Sc$_{5}$Co$_{4}$Pt [P4/mmm] was studied in r²SCAN, where its density of states within about 0.2 eV of the Fermi level equals 0.378 states/eV per atom, its spin polarisation near the Fermi level equals 32.28 % and its largest spin moment on one atom equals 1.202 μB. Within GGA-PBEsol, BaInBO$_{3}$F$_{2}$ [P6$_{3}$/m] is found to have a bulk modulus of 68 GPa. Cs$_{2}$PbCl$_{5}$Br [I4mm] was studied in HSE06, where its calculated band gap equals 2.14 eV. aluminum phosphate [P2$_{1}$] (biaxially strained by +2.4% in the (001) plane, cell otherwise fixed) was studied in HISS, where its lowest optical phonon at the zone centre (negative if imaginary) equals 12.74 cm⁻¹. Within PET-OMat-S (machine-learned potential), Nb$_{3}$Ru$_{6}$Mn$_{2}$Fe [Immm] is found to have a shear modulus (Hill average) of 86.94 GPa, a Young's modulus (Hill average) of 230.5 GPa, a highest zone-centre vibration of the computed cell of 236.1 cm⁻¹, an energy of mixing from NbRu2Fe and NbRu2Mn in the Fm-3m structure of -0.465 meV/atom, a Poisson's ratio (Hill average) of 0.326 and a longitudinal speed of sound in a polycrystal of 5.881 km/s. 4H-tin disulfide (strained +3.38% in shear between [1$\bar{1}$00] and [0001]) was studied in LDA, where its energy relative to the unstrained cell equals 0.926 meV/atom and its shear stress equals 0.378 GPa. Within HSE06, Zr$_{3}$RuCd$_{2}$ [P4/mmm] (remark: doubtful: it includes the strain energy of another functional's geometry) is found to have a formation energy of -0.31 eV/atom. Rb$_{2}$SrCdAs$_{2}$ [P$\bar{4}$m2] was studied in r2SCANh, where its calculated smallest direct gap equals 1.353 eV. Within HSE06, Sr$_{2}$AgAuO$_{4}$ [C2/m] is found to have a lowest optical phonon at the zone centre (negative if imaginary) of 61.95 cm⁻¹. Within PBEsol+DMFT, VN$_{2}$S$_{6}$ [R3] (+2.25% equibiaxial strain in (0001)) is found to have a largest lasting moment of a d shell in the paramagnet of 0.108 μB, a largest instantaneous moment of a d shell of 1.782 μB and a mass enhancement of the quasiparticles of 1.062. Within HSE06, MoCd4 [Im-3m] (on the lattice of MoIn4) (remark: doubtful; without LO-TO splitting) is found to have a highest zone-center phonon of 249 cm-1. MgTeO$_{4}$ [I$\bar{4}$] was studied in HSE06, where its formation energy equals -1.44 eV/atom.